Calculated properties

* Pt3TeO8 (space group P6_3mc): DFT (r2SCAN) B/G ratio 2.90, longitudinal wave speed cL 3.72 km s⁻¹, S-wave velocity VS 1.81 km s⁻¹, mean sound velocity vm 2.03 km s⁻¹, TD 259 K, κ_min 0.75 W m⁻¹ K⁻¹
* Rb5PaO5 (space group C2/c): DFT (r2SCAN) valence-band separation Ev1 − Ev2 0.00 eV
* CaNpVO6 (space group C2/c): r²SCAN shifted to the HSE06 gap n(0) 1.93, optical permittivity ε_opt 3.71, optical constant n at 589 nm 1.97, birefringence Δn at long wavelengths 0.286, birefringence at 589 nm 0.302, νd 28
* Ta2PtSe6 (space group C2/m): r²SCAN+rVV10 heat of formation -0.72 eV/atom
* Sr2MgPt4Sb3 (space group P-4m2): DFT (r2SCAN) width of the hyperbolic frequency range 0.00 eV, mean imaginary part of the interband dielectric function from 800 to 2500 nm 20
* Y8GaTe4S3 (space group R-3m): r²SCAN+rVV10 occupied Te 5s band center relative to the Fermi level -12.46 eV, number of electrons in occupied 5p states per Te atom 4.6, occupied Te 5p band center relative to the Fermi level -4.06 eV, number of electrons in occupied 3p states per S atom 4.6, occupied S 3p band center relative to the Fermi level -5.41 eV
* C17H18O3 (space group P-1): r²SCAN+rVV10 stiffness matrix element C44 4.7 GPa, stiffness matrix element C55 8.6 GPa, stiffness matrix element C66 5.4 GPa, stiffness matrix element C14 0.1 GPa, stiffness matrix element C15 -1.2 GPa, stiffness matrix element C16 -2.9 GPa
* Pd8Pt2Bi (space group C2/m): DFT (r2SCAN) number of electrons in occupied 4d states per Pd atom 9.3, occupied Pd 4d band center relative to the Fermi level -2.55 eV, number of electrons in occupied 5d states per Pt atom 9.0, occupied Pt 5d band center relative to the Fermi level -2.81 eV, number of electrons in occupied 6s states per Bi atom 1.7, occupied Bi 6s band center relative to the Fermi level -11.61 eV